First-principles data

formula	symmetry	method	net spin moment [Bohr magnetons per atom]
LaIr2Si	Cmcm	r2SCAN	0.0
tetragonal Cd2MnO4	I41/amd	r2SCAN+U	0.4